Simulation summary

[r²SCAN] cubic Cs3Sb [Pm-3m, No. 221]: ρ = 4.27 g/cm3, formation energy with respect to competing phases = 168 meV per atom, E_coh per atom = 1.51 eV/atom, electronic density of states at the Fermi level N(EF) = 0.77 per eV per atom [expt.: Cs3Sb (phase not stated): density = 4.54 g/cm³ (X-ray density)]
[GGA-PBE] triclinic Mn2Hf3Ta2O13 [P1, No. 1]: ρ = 8.89 g/cm3, formation energy with respect to competing phases = 62 meV per atom, E_coh per atom = 6.98 eV/atom
[r2SCAN+rVV10] PbB2O3F2 [P21]: ρ = 6.51 g/cm3, formation energy with respect to competing phases = 15 meV per atom, E_coh per atom = 5.88 eV/atom
[r²SCAN] trigonal Pb2CdF6 [P-3m1, No. 164]: ρ = 7.45 g/cm3, formation energy with respect to competing phases = 19 meV per atom, E_coh per atom = 3.85 eV/atom
[r2SCAN+rVV10] orthorhombic SrIBr [Pnma, No. 62]: ρ = 4.93 g/cm3, formation energy with respect to competing phases = -30 meV per atom, E_coh per atom = 3.84 eV/atom
[r2SCAN+U] trigonal K3NaFe2O8 [P-3m1, No. 164]: ρ = 2.92 g/cm3, formation energy with respect to competing phases = 87 meV per atom
[r²SCAN] hexagonal NaLuSe2 [P6_3/mmc, No. 194]: ρ = 5.86 g/cm3, formation energy with respect to competing phases = 51 meV per atom, E_coh per atom = 4.50 eV/atom
[GGA-PBEsol] hexagonal SrAgP [P6_3/mmc, No. 194]: ρ = 5.57 g/cm3
[GGA-PBE] cubic ThUC3 [I2_13, No. 199]: ρ = 11.70 g/cm3, formation energy with respect to competing phases = 57 meV per atom, E_coh per atom = 7.39 eV/atom, electronic density of states at the Fermi level N(EF) = 0.86 per eV per atom
[r²SCAN] ThUO4 [I4/mcm]: ρ = 10.41 g/cm3, E_coh per atom = 7.73 eV/atom
[r2SCAN+D4] triclinic W3O2Cl14 [P-1, No. 2]: ρ = 3.81 g/cm3, formation energy with respect to competing phases = 16 meV per atom
[r²SCAN] BaIrIn4 [Cmcm]: ρ = 8.46 g/cm3, formation energy with respect to competing phases = 29 meV per atom, E_coh per atom = 3.58 eV/atom, electronic density of states at the Fermi level N(EF) = 0.46 per eV per atom
[r2SCAN+rVV10] K2CuRhBr6 [R-3], no spin: ρ = 4.62 g/cm3, E_coh per atom = 3.11 eV/atom
[r²SCAN] monoclinic MnCr2S4 [C2/m, No. 12]: ρ = 3.91 g/cm3, formation energy with respect to competing phases = 32 meV per atom, E_coh per atom = 4.22 eV/atom
[r²SCAN] orthorhombic CeRhSi [Pnma, No. 62]: ρ = 8.13 g/cm3, formation energy with respect to competing phases = 1 meV per atom, E_coh per atom = 5.70 eV/atom
[r²SCAN] tetragonal ZnW2O6 [P4_2/mnm, No. 136]: ρ = 8.93 g/cm3, formation energy with respect to competing phases = 34 meV per atom, E_coh per atom = 5.92 eV/atom
[r2SCAN+rVV10] orthorhombic Rb2K2PtSe5 [Pmma, No. 51]: ρ = 4.84 g/cm3, formation energy with respect to competing phases = 25 meV per atom, E_coh per atom = 3.30 eV/atom
[r²SCAN] rhombohedral Pt2Sn3Te3 [R-3, No. 148]: ρ = 8.52 g/cm3, formation energy with respect to competing phases = 119 meV per atom, E_coh per atom = 3.87 eV/atom, electronic density of states at the Fermi level N(EF) = 0.51 per eV per atom
[GGA-PBEsol] NpCoGa5 [P4/mmm]: ρ = 9.25 g/cm3, electronic density of states at the Fermi level N(EF) = 0.72 per eV per atom
[GGA-PBE] tetragonal LaBi2O4I [P4/mmm, No. 123], spin-restricted: ρ = 7.71 g/cm3, E_coh per atom = 4.77 eV/atom
[r²SCAN] Ba3W2O9 [P-3m1]: ρ = 7.29 g/cm3, formation energy with respect to competing phases = 51 meV per atom, E_coh per atom = 6.27 eV/atom
[r²SCAN] tetragonal TaV2W2 [I4/mmm, No. 139]: ρ = 14.18 g/cm3, E_coh per atom = 6.69 eV/atom, electronic density of states at the Fermi level N(EF) = 0.88 per eV per atom
[r²SCAN] cubic ThMgZn2 [Fm-3m, No. 225]: ρ = 7.55 g/cm3, formation energy with respect to competing phases = 23 meV per atom, E_coh per atom = 2.87 eV/atom, electronic density of states at the Fermi level N(EF) = 0.39 per eV per atom
[r2SCAN+rVV10] tetragonal TeO2 [P-42_1m, No. 113]: ρ = 5.23 g/cm3, E_coh per atom = 3.83 eV/atom [expt.: TeO2 (P41212): cohesive energy = 241.8 kcal/mol, or 3.495 eV per atom; TeO2 (tetragonal 422, P41212): density = 5990 kg/m³, or 5.99 g/cm³]